Calculated properties

Task: estimate the HSE06 ΔSCF on r²SCAN+rVV10 geometries result for an N atom (in C9H24N3O3Zr; bonded to 2 C and Zr; one of 3 alike) of the adsorbed product of the step O-Zr(NEtMe)3* + O3 → O-Zr(NEtMe)2(NMeCHMe-OOOH)* (earlier: Zr(NEtMe)4 binds at O-H and loses NEtMe as HNEtMe) on α-cristobalite SiO2(101) with 4.9 single silanols per nm² (coverage 0.61 per nm²) (remark: not checked against measurements; the product may have lower forms).
Answer: N 1s core-level shift with respect to N bound to 2 C and Zr in gaseous Zr(NEtMe)4 0.17 eV